Simulation summary

[r2SCAN + SOC] BaP3 (C2/m), electrons (remark: The undoped crystal's own electrons and holes change the coefficient by 10 μV/K or more up to 10¹⁹ per cm³ at 900 K, and the second set's often at heavier doping and lower temperature too. Those values hang on the gap, and on giving electrons and holes the same relaxation time. r2SCAN usually makes a gap too narrow. HSE06 gives these bands a gap of 1.16 eV): Seebeck coefficient at 600 K (doping 1e+18 per cm³) = -531 μV/K, Seebeck coefficient at 600 K (doping 1e+19 per cm³) = -337 μV/K, Seebeck coefficient at 600 K (doping 1e+20 per cm³) = -150 μV/K, Seebeck coefficient at 600 K (doping 1e+21 per cm³) = -40 μV/K
[r2SCAN + SOC] tetragonal K2Na4Be2O5 (P4_2/mnm, No. 136), holes (remark: The holes are so heavy that they may hop rather than move in bands, which the calculation assumes): Seebeck coefficient at 600 K (doping 1e+18 per cm³) = 817 μV/K, Seebeck coefficient at 600 K (doping 1e+19 per cm³) = 619 μV/K, Seebeck coefficient at 600 K (doping 1e+20 per cm³) = 420 μV/K, Seebeck coefficient at 600 K (doping 1e+21 per cm³) = 216 μV/K